## Mg3 O4 V1 (P2/c, #13)
HSE06 results
calculated least direct gap: 3.28 eV

## Hf1 Nb2 O7 (Pnna, #52)
r2SCAN+rVV10 results
density: 6.51 g/cm³
energy above competing phases: 36 meV/atom
cohesive energy: 7.19 eV/atom

## Cs5 Ge2 S6 Te1(11-1) surface (C2/m, #12)
r2SCAN results
surface energy: 0.1 J/m²

## SrVO3F (Pnma)
r2SCAN results
density: 4.07 g/cm³
energy above competing phases: 91 meV/atom
cohesive energy: 5.73 eV/atom

## Al1 B1 Be3 Mn1 (R3m, #160)
r2SCAN results
magnetic moment: 0.0 μB per atom

## Cu1 Li1 Mg1 S4 Si1 (I-4, #82)
r2SCAN results
density: 2.68 g/cm³
energy above competing phases: 4 meV/atom
cohesive energy: 4.05 eV/atom

## As4 Te4 (P21/c, #14)
r2SCAN+rVV10 results
formation energy: 0.1 eV per atom

## CaAgTe2 (C2/m)
r2SCAN results
volume: 32 Å³ per atom

## P2 S6 Zr1 (P42/m, #84)
r2SCAN results
magnetic moment: 0.0 μB per atom

## Mn1 O6 Re2 (P-31m, #162)
r2SCAN results
magnetic moment: 0.0 μB per atom

## H2 Ni10 O11 (P-3m1, #164)
r2SCAN+U+rVV10 results
density: 6.35 g/cm³
energy above competing phases: 8 meV/atom

## As4 Mo1 Nb2 Zr1(210) surface (Pm, #6)
r2SCAN results
surface energy: 1.4 J/m²

## Cr1 Mn3 Mo1 Sc1 (P63mc, #186), no spin
r2SCAN results
volume: 13 Å³ per atom

## ferric phosphate (FePO4) (I-4, #82)
r2SCANh results
formation energy: -2.2 eV per atom
experimental value: FePO4 (phase not stated): formation enthalpy -299.6 kcal/mol, or -2.165 eV/atom (298 K)

## α-MnTe (P63/mmc)
r2SCAN results
calculated least direct gap: 1.34 eV
experimental value: smallest direct gap 1.3 eV (NiAs type, approximate)

## Al1 B2 Mn1 Ru4 (P-6m2, #187)
r2SCAN results
volume: 12 Å³ per atom